DFT results

Mg2 Rh1 Te1 (Cmcm) by r2SCAN meta-GGA → 4d orbital population per Rh atom (occupied states) 8.8, EF-referenced center of mass of the occupied Rh 4d partial DOS -2.65 eV, 5s orbital population per Te atom (occupied states) 1.8, EF-referenced center of mass of the occupied Te 5s partial DOS -12.68 eV, 5p orbital population per Te atom (occupied states) 4.9, EF-referenced center of mass of the occupied Te 5p partial DOS -4.37 eV
F12 Tc1 Tl2 Zn3 (R3̄m) by r2SCAN meta-GGA → 4d orbital population per Tc atom (occupied states) 4.5, band center ε_4d − E_VBM of occupied Tc states -3.19 eV, 2p orbital population per F atom (occupied states) 5.7, band center ε_2p − E_VBM of occupied F states -3.65 eV
Sr2CaBi2 (P-3m1) by r2SCAN+rVV10 → 6s orbital population per Bi atom (occupied states) 1.8, band center ε_6s − E_VBM of occupied Bi states -10.24 eV, 6p orbital population per Bi atom (occupied states) 4.9, band center ε_6p − E_VBM of occupied Bi states -1.69 eV
Nd2 O2 Te1 (I4/mmm) by r2SCAN meta-GGA → 5d orbital population per Nd atom (occupied states) 1.4, band center ε_5d − E_VBM of occupied Nd states -3.57 eV, 2p orbital population per O atom (occupied states) 4.8, band center ε_2p − E_VBM of occupied O states -3.51 eV, 5s orbital population per Te atom (occupied states) 1.7, band center ε_5s − E_VBM of occupied Te states -10.17 eV